{"compound": "Sb2SeTe2", "system": "2D sheet, +0.5% biaxial strain in its plane", "method": "DFT (PBEsol)", "calculated band gap [eV]": 0.57}
{"compound": "Fe3Co4Pt5", "space_group": "Pmmm", "method": "DFT-LDA", "calculated band gap [eV]": 0.00}
{"compound": "HP3-SiS2", "system": "-4.5% uniaxial strain along [100], other dimensions held", "method": "HSEsol", "calculated band gap [eV]": 3.59}
{"compound": "NbMoTiVO8", "space_group": "Cm", "method": "DFT-LDA", "calculated band gap [eV]": 0.00}